{"compound": "tetragonal Al2 Cr1 Ir2 Ni1 Zr2", "space_group": "P-4m2, tetragonal", "method": "r2SCAN", "resistivity–mean free path product along the worst axis [×10⁻¹⁶ Ω m²]": 344, "charge-current spin polarization P_j [%]": 99}
{"compound": "tetragonal Ta2FeB2 (tantalum iron boride)", "space_group": "P4/mbm, tetragonal", "method": "r2SCAN", "resistivity–mean free path product along the worst axis [×10⁻¹⁶ Ω m²]": 19.3}